First-principles data

La1 Li1 S1 Te1 [P3m1] by WC → volume 28.8 Å^3/atom
Rh3Cu6InSn2 [C2/m] by HISS → density of states within about 0.4 eV of the Fermi energy 0.317 states/eV per atom
Hg4 Mg1 Se4 Te1 [Imm2] by r²SCAN+rVV10 → volume 29.6 Å^3/atom
LiNbO2 [P63/mmc], +1.6% biaxial strain in the (11-20) plane by HSE06 → computed band-gap energy 2.25 eV